Calculated properties

At the MS-B86bl level, orthorhombic intermetallic Zr<sub>2</sub>VMo<sub>2</sub>Ir in Cmcm (remark: doubtful: it includes the strain energy of another functional's geometry) shows an E<sub>form</sub> of -0.41 eV/atom.

According to DFT (LDA), rhombohedral intermetallic Y<sub>3</sub>Au<sub>2</sub>Al<sub>7</sub> in R-3m (remark: doubtful: it includes the strain energy of another functional's geometry) has an E<sub>form</sub> of -0.64 eV/atom.

According to BEEF-vdW, trigonal chromium vanadium molybdenum nitride (CrV<sub>2</sub>MoN<sub>4</sub>) in P3m1 (remark: doubtful: it includes the strain energy of another functional's geometry) has an E<sub>form</sub> of -0.68 eV/atom.

At the HSE06+D3(BJ) level, a two-dimensional crystal of monoclinic platinum tin niobium sulfide (PtSn<sub>2</sub>Nb<sub>2</sub>S<sub>10</sub>) in Cm (1-layer slab) (remark: doubtful: it includes the strain energy of another functional's geometry) shows an E<sub>form</sub> of -0.63 eV/atom.

At the DFT (r2SCAN) level, cubic zinc lead selenide (ZnPb<sub>3</sub>Se<sub>4</sub>) in Pm-3m shows an E<sub>form</sub> of -0.52 eV/atom.

At the hybrid DFT (HSE06) level, Cs3NaTe4 in Immm (remark: doubtful: it includes the strain energy of another functional's geometry) shows an E<sub>form</sub> of -0.93 eV/atom.

At the r2SCAN+SOC level, tetragonal intermetallic YZr<sub>4</sub>Ru<sub>5</sub> in P4/mmm (remark: doubtful: it includes the strain energy of another functional's geometry) shows an E<sub>form</sub> of -0.67 eV/atom.

At the DFT (r2SCAN) level, InGaAsP in P1 shows an E<sub>form</sub> of -0.34 eV/atom.

At the TM level, tetragonal intermetallic Nb<sub>2</sub>MnPd in P4/mmm (remark: doubtful: it includes the strain energy of another functional's geometry) shows an E<sub>form</sub> of -0.16 eV/atom.

At the vdW-DF-cx level, a 2D slab of monoclinic TaMo₃ReS₁₀ in Cm, monoclinic (1-layer-thick film) (remark: doubtful: it includes the strain energy of another functional's geometry) shows an E<sub>form</sub> of -1.02 eV/atom.

According to DFT (r2SCAN), tetragonal zinc tin sulfide (Zn<sub>2</sub>SnS<sub>4</sub>) in P-42m has an E<sub>form</sub> of -0.73 eV/atom.

According to optB88-vdW, orthorhombic Sc<sub>2</sub>SbSe in Pnma (remark: doubtful: it includes the strain energy of another functional's geometry) has an E<sub>form</sub> of -1.39 eV/atom.

According to DFT (r2SCAN), orthorhombic barium lead magnesium fluoride (BaPbMgF<sub>6</sub>) in Cmcm has an E<sub>form</sub> of -3.58 eV/atom.

At the vdW-DF2 level, tetragonal titanium platinum oxide (TiPtO<sub>4</sub>) in I4<sub>1</sub>md (remark: doubtful: it includes the strain energy of another functional's geometry) shows an E<sub>form</sub> of -1.98 eV/atom.

At the r2SCAN+D3(BJ) level, triclinic Pt<sub>2</sub>HfSe<sub>4</sub>TeS in P1 (remark: doubtful: it includes the strain energy of another functional's geometry) shows an E<sub>form</sub> of -0.75 eV/atom.

According to DFT (r2SCAN), LaScCu₄ in P6/mmm has an E<sub>form</sub> of -0.22 eV/atom.

According to DFT (r2SCAN), orthorhombic intermetallic Ni<sub>7</sub>PtCu in Fmm2 has an E<sub>form</sub> of -0.01 eV/atom.

At the SCAN+rVV10 level, Hf4Ti2SiGe3 in Amm2 shows an E<sub>form</sub> of -0.79 eV/atom.

At the DFT-PBEsol level, monoclinic Sr<sub>2</sub>Mg<sub>3</sub>CdSb<sub>2</sub>Bi<sub>2</sub> in Cm shows an E<sub>form</sub> of -0.63 eV/atom.

At the PET-MAD-S 1.6 (machine-learned potential) level, monoclinic Ga<sub>4</sub>SeS<sub>3</sub>Te<sub>2</sub> in Cm shows an E<sub>form</sub> of -0.70 eV/atom.

According to DFT (LDA), hexagonal intermetallic La<sub>6</sub>ZnBi<sub>2</sub> in P-62m (remark: doubtful: it includes the strain energy of another functional's geometry) has an E<sub>form</sub> of -0.55 eV/atom.

According to DFT (r2SCAN), rhombohedral strontium mercury oxide (SrHgO<sub>2</sub>) in R-3m has an E<sub>form</sub> of -1.85 eV/atom.

According to r2SCAN-L, Ba2CaB2Se3S3 in P1 (remark: doubtful: it includes the strain energy of another functional's geometry) has an E<sub>form</sub> of -1.44 eV/atom.

According to r2SCAN+rVV10, triclinic intermetallic FePt<sub>4</sub>Ni<sub>7</sub> in P-1 (remark: doubtful: it includes the strain energy of another functional's geometry) has an E<sub>form</sub> of -0.13 eV/atom.